Computed values

At the transition-state theory on r2SCAN+rVV10 level, bis(ethylcyclopentadienyl)ruthenium adsorbed on a full inhibitor layer of butanethiol (bound by BuSH → C4H9S* + ½ H2; 6.5 per nm²), less one molecule per cell, on bare NiAl(110) (0.92 nm² cell, gas at 10 Pa) (remark: not checked against measurements; the reference layer relaxed to a lower form; with estimated vibrations) shows a log10 of the equilibrium fractional coverage by the intact molecule at 250 °C, ignoring reactions of -7.9. According to optB88-vdW//r2SCAN+rVV10, the reaction Mo(CO)6 → Mo(CO)5* + CO at a full inhibitor layer of (dimethylamino)dimethyl(octyl)silane (bound by SiMe2(nOct)(NMe2) + H* → SiC10H23* + C2H7N; 2.8 per nm²) on amorphous SiO2 with 4.1 OH per nm² (1.45 nm² cell) (remark: not checked against measurements; a higher saddle may lie on the way; an unconfirmed saddle; one patch of a glass that a learned potential made; the slab has a lower form) has an apparent activation energy relative to the separated reactants of 1.95 eV, an activation barrier from the adsorbed state of 2.93 eV and a change in transition-state energy due to the inhibitor (inhibited − uninhibited, most favorable site on each) of 1.81 eV. According to transition-state theory on optB88-vdW//r2SCAN+rVV10, the reaction C2H5S* → C2H5* + S* at a full inhibitor layer of ethanethiol (bound by EtSH → C2H5S* + ½ H2; 5.9 per nm²) on bare (110) face of molybdenum (in-plane cell area 1.54 nm²) (remark: r2SCAN+rVV10 missed its lab check on layers' densities and losses; the products may lie far above their lowest places; with estimated vibrations) has a log10 kr (reverse reaction, kr in s⁻¹) at 250 °C of 8.7. At the transition-state theory on r2SCAN+rVV10 level, the reaction Ru(EtCp)2 → Ru(EtCp)* + EtCp* (Ru(EtCp)2 = bis(ethylcyclopentadienyl)ruthenium) at a full inhibitor layer of butanoic acid (bound by nPrCOOH → C4H7O2* + ½ H2; 6.1 per nm²) on bare Cu(111) (1.48 nm² cell, gas at 10 Pa) (remark: not checked against measurements; a surface atom is drawn up, over an unknown barrier; from a constrained structure, not a true saddle; the final products' energy is unknown; the inhibitors move aside, over an unknown barrier; with estimated vibrations) shows a common logarithm of the net per-site reaction rate in s⁻¹ at 150 °C, competition from other reactions ignored of -48.1, a common logarithm of the net per-site reaction rate in s⁻¹ at 250 °C, competition from other reactions ignored of -39.0 and a common logarithm of the net per-site reaction rate in s⁻¹ at 350 °C, competition from other reactions ignored of -32.8. According to r2SCAN+rVV10, the reaction HfCp2Me2 → Hf(C5H5)Me2* + C5H5* (HfCp2Me2 = bis(cyclopentadienyl)dimethylhafnium) at a full inhibitor layer of acetic acid (bound by AcOH → C2H3O2* + ½ H2; 7.6 per nm²) on bare (0001) face of ruthenium (in-plane cell area 1.57 nm²) (remark: not checked against measurements; a structure isn't fully relaxed; a surface atom is drawn up, over an unknown barrier; the inhibitors move aside, over an unknown barrier; the top may be a constrained point on the way into the layer) has an apparent activation energy relative to the separated reactants of 6.66 eV. According to HSE06-D3(BJ)//r2SCAN+rVV10, the reaction Mo(cht)(CO)2* + H2 → Mo(cht)(CO)(H2)* + CO on Cu2O(100) with 5.6 bridging OH per nm² (a model of copper's native oxide), carrying the product of Mo(cht)(CO)3 → Mo(cht)(CO)2* + CO (in-plane cell area 1.43 nm²) (remark: not checked against measurements; an unconfirmed saddle) has an apparent activation energy relative to the separated reactants of 1.40 eV. According to r2SCAN+rVV10, the reaction Ru(EtCp)2 → C14H17Ru* + H* (by C-H scission; Ru(EtCp)2 = bis(ethylcyclopentadienyl)ruthenium) at a full inhibitor layer of bis(dimethylamino)dimethylsilane (bound by SiMe2(NMe2)2 + H* → SiC4H12N* + C2H7N; 1.9 per nm²), less one molecule per cell, on amorphous RuO2 film on Ru(0001) bearing 3.8 OH/nm² (model of the native oxide on Ru) (in-plane cell area 1.57 nm²) (remark: not checked against measurements; one patch of a glass that a learned potential made) has an adsorbed-product state energy with respect to the isolated reactants of -0.03 eV. At the transition-state theory on r2SCAN+rVV10 level, MoCl5 adsorbed on a full inhibitor layer of butylphosphonic acid (bound by BuPO3H2 → PC4H10O3* + ½ H2; 4.8 per nm²), less one molecule per cell, on bare (111) face of platinum (in-plane cell area 1.67 nm²) (remark: not checked against measurements; the reference layer relaxed to a lower form; with estimated vibrations) shows an activation energy for molecular desorption from the Arrhenius equation at 400 °C of 2.01 eV, a log10 of the attempt frequency for molecular desorption in s⁻¹ at 400 °C of 18.2, a log10(k_des/s⁻¹) for molecular desorption at 250 °C of -1.3, a log10(k_des/s⁻¹) for molecular desorption at 400 °C of 3.1 and a log10(k_des/s⁻¹) for molecular desorption at 550 °C of 5.8.